Within r2SCAN on HSE06 geometries, a defect pair of a Sn-on-Ga substitution and an As-on-Ga antisite in GaAs (charge 0, spin 1/2, about Cs symmetry, nucleus: As with 3 As at 2.51 Å, part of the defect and with the most spin) is found to have a quadrupole coupling eQVzz/h of ⁷⁵As of -200 MHz and a net spin on the atom (in its Voronoi cell) of 0.353 electrons.